tetragonal Zn2HgMgSe4 (space group I-42m, No. 121) by r2SCAN meta-GGA → ΔE_f -0.84 eV per atom
trigonal RhIrBaO6 (space group P312, No. 149), uniaxial strain ε = -1% along [0001] by HISS+SOC (remark: doubtful) → computed band gap 0.30 eV
tetragonal Al2PtTi (space group P4/mmm, No. 123) by r2SCAN meta-GGA → C13 122.0 GPa, C33 221.5 GPa, C44 106.8 GPa, Hill-averaged Poisson ratio 0.288, aggregate compressional wave velocity V_P 5.725 km/s, v_t (polycrystal) 3.123 km/s
Ga3AlP2Sb2 (space group Amm2), on the lattice of Ga3AlP2As2 by HSE06 hybrid DFT → computed band gap 0.98 eV